The band of the Si-O stretch of O bonded to Hf and Si (mixed with the Hf-O stretch of O bonded to Hf and Si; one mode per cell) at the reacting site before the step O-HfBr3* + H2O → O-HfBr2(OH)* + HBr (earlier: HfBr4 binds at O-H and loses Br as HBr) on SiO2(101) (α-cristobalite, 4.9 single silanols/nm²) (A_cell = 1.6 nm²) was studied in DFT-PBEsol (remark: not checked against measurements), where its infrared intensity (per cell, field normal to the surface) equals 380 km/mol.